Computed values

Compound, Space group, Theory, Density of states N(E) averaged over approximately EF ± 0.2 eV [states/eV per atom]
ZrS, "P-62m, No. 189", DFT (LDA), 0.327